Calculated properties

TlBaSb (10$\bar{1}$0) [P6$_3$mc, hexagonal], t$_{film}$ = 8.4 Å by r²SCAN => ionization energy 3.2 eV
Ni$_2$Hf$_3$Si$_4$ [C2/m, monoclinic] by TM (remark: doubtful: it includes the strain energy of another functional's geometry) => energy of formation -0.9 eV/atom
Pt$_2$Sn$_3$S$_{10}$ [C2/m, monoclinic], bromine dopant on a sulfur site (Br$_{S}$) (site 1 of 5), sublattice concentration 1/30 by r2SCAN+D3(BJ) => substitution energy 0.5 eV
Ni$_5$Nb$_3$Sb$_5$ [C2, monoclinic] by PBE0-1/3 => calculated widest gap near the Fermi level 1.521 eV, calculated gap between filled and empty levels 1.521 eV